Computed values

bare Cu(111) versus amorphous HfO2 with 6.7 OH per nm², initial uptake of HfCl4 after the inhibitor 2,2,6,6-tetramethyl-3,5-heptanedione (enol) (100 Pa; a full layer wherever it stays), precursor at 10 Pa
functional: transition-state theory on r2SCAN+rVV10 (no better than guessing on published processes)
remark: this method missed its lab check on sticking probabilities; first steps on ideal surfaces, not a film's selectivity; one patch of a glass that a learned potential made; the limits are for a further step that takes 1 s or no time; this approach missed its lab check on selectivity; uptake on Cu(111) may be too high
lower limit of log10 of the uptake rate on Cu(111) over that on HfO2 (150 °C): 3.3
upper limit of log10 of the uptake rate on Cu(111) over that on HfO2 (150 °C): 5.5